First-principles data

Formula; Space group; Theory; Remark; Result
Co2Cu4Al; C2/m; PET-OMat-S (machine-learned potential); -; energy of formation -0.03 eV/atom
rhombohedral MgMnIn₄Se₈; R3m; LDA; not the ground state; net moment 0.34 μB/atom